{"formula": "LaNiCu2 (11-20) surface", "sg": "R3m, No. 160", "case": "8.2 Å film", "xc": "r²SCAN", "specific surface energy [J m-2]": 1.33}